Calculated properties

YCo5 (P6/mmm) by DFT-PBE → mean density of states in a window of roughly ±0.4 eV centred on EF 1.412 states/eV per atom, spin polarization around the Fermi energy -66.70 %, maximum local spin moment 1.512 μB [lab value: ordered moment = 1.74 μB (CaCu5 type, for Co, neutron diffraction)]
monoclinic ordered TaW₀.₅Mo₀.₅N₂ (Cm, no. 8), (010) face, film thickness 6.1 Å by DFT-PBEsol → ionisation energy 3.94 eV
rhombohedral AlIn₂BO₆ (R32, no. 155) by revTPSS → mean atomic volume 11.5 Å³ per atom
orthorhombic ordered In₀.₆Ga₀.₄As (Imm2, no. 44), (100) face, film thickness 4.2 Å by PBE0 → ionisation energy 5.95 eV
orthorhombic ordered NbS₁.₅Te₀.₅ (Pmn2₁, no. 31), 2D form, 1 layer thick by PBE+D3(BJ) → cleavage energy 0.55 J/m2
orthorhombic WHfO₄ (Pmn2₁, no. 31), (010) face, film thickness 9.8 Å by DFT-PBE → work function 5.09 eV
monoclinic NbTaPdS₆ (Cm, no. 8), 2D form, 1 layer thick by PBE+D3(BJ) → mean nearest-neighbor separation 2.403 angstrom, distance between the outermost atomic planes 3.673 angstrom, lattice constant a 3.244 angstrom, b 18.07 angstrom
MoRu (P-6m2), (11-20) surface, 6.9 Å film by DFT (LDA) → mean density of states in a window of roughly ±0.2 eV centred on EF 1.162 states/eV per atom